Compound & Case & Theory & Electron affinity (EA) [eV] \\
\hline
Cl$_{4}$MgZn & two-dimensional crystal & DFT-PBE & 3.44 \\